* silylation channel of the gas-phase CoCl2 + Si2H6 reaction leading to Co(SiH3)Cl + SiH3Cl: ωB97M-V//ωB97X-D3(BJ) (remark: not checked against measurements) 298 K activation enthalpy along the spin-quartet route from the free reactants 79.3 kJ/mol
* gas-phase reaction SiH2I2 + (CH3)3CNH2 → SiHI2NHC(CH3)3 + H2: ωB97M-V//ωB97X-D3(BJ) (remark: this method missed its lab check on activation energies) enthalpy of the singlet transition state relative to the separated reactants at 298 K 131.6 kJ/mol